Formula; Space group; System; Method; Remark; Result
MgBeSe2; Cm; -; r2SCAN; -; "nearest neighbours (Be–Se) 2.23 Å; nearest neighbours (Mg–Se) 2.53 Å"
LaZr2F11; Ibam; -; r2SCAN; without LO-TO splitting; highest zone-center phonon frequency 640 cm-1
indium β-alumina (InAl11O17); -; hole-type charge carriers; HSE06 + SOC; -; "Seebeck coefficient at 900 K (doping 1e+18 per cm³) 767 μV/K; Seebeck coefficient at 900 K (doping 1e+19 per cm³) 569 μV/K; Seebeck coefficient at 900 K (doping 1e+20 per cm³) 370 μV/K; Seebeck coefficient at 900 K (doping 1e+21 per cm³) 164 μV/K"
Y4AgBiS8; R3m; at 300 K; r²SCAN+rVV10; -; "lattice thermal conductivity 1.7 W/(m K); isotopically pure lattice thermal conductivity 1.7 W/(m K); lattice thermal conductivity in 100 nm grains 1.1 W/(m K); lattice thermal diffusivity 1.2 mm²/s; isochoric heat capacity 1.48 MJ/(m³ K); heat capacity weighted anharmonic linewidth percent of frequency 2.5"
Ge(SeO3)2; P2_1/c; T/K = 600; r2SCAN; -; "frequency below which heat is carried (50%) 53 cm-1; frequency below which heat is carried (90%) 146 cm-1"
K2PbCr2O8; R-3m; hole-type charge carriers; r²SCAN + SOC; The holes are so heavy that they may hop rather than move in bands, which the calculation assumes; "Seebeck coefficient at 300 K (doping 1e+18 per cm³) 789 μV/K; Seebeck coefficient at 300 K (doping 1e+19 per cm³) 590 μV/K; Seebeck coefficient at 300 K (doping 1e+20 per cm³) 392 μV/K; Seebeck coefficient at 300 K (doping 1e+21 per cm³) 191 μV/K"
MgPTe3; C2/m; -; r²SCAN+rVV10; without LO-TO splitting; highest zone-center phonon frequency 416 cm-1
marcasite-type nickel diselenide; -; T/K = 600; r2SCAN; -; "lattice thermal conductivity within one 100 nm grain (a) 3.6 W/(m K); lattice thermal conductivity within one 100 nm grain (b) 3.9 W/(m K); lattice thermal conductivity within one 100 nm grain (c) 4.6 W/(m K)"
zirconium tungstate (ZrW2O8); C2/m; T/K = 300; r²SCAN+rVV10; -; "median free path (heat carriers) 15 nm; median speed (heat carriers) 2.3 km/s; median lifetime (heat carriers) 6.9 ps"
HgCdTe2; P3m1; -; r²SCAN+rVV10; without LO-TO splitting; highest zone-center phonon frequency 144 cm-1
Ac3O4I; P4/mmm; at 300 K; r2SCAN; -; "frequency below which heat is carried in 100 nm grains (50%) 68 cm-1; frequency below which heat is carried in 100 nm grains (90%) 299 cm-1"
BeCdSn2As4; I-4; -; r²SCAN + SOC; The undoped crystal's own electrons and holes change the coefficient by 10 μV/K or more up to 10¹⁸ per cm³ at 600 K and up to 10¹⁹ at 900 K, and the second set's often at heavier doping and lower temperature too. Those values, of which some even have their sign reversed, hang on the gap, and on giving electrons and holes the same relaxation time. r2SCAN usually makes a gap too narrow. HSE06 gives these bands a gap of 0.77 eV; "undoped Seebeck coefficient (300 K) -484 μV/K; undoped Seebeck coefficient (600 K) -248 μV/K; undoped Seebeck coefficient (900 K) -149 μV/K"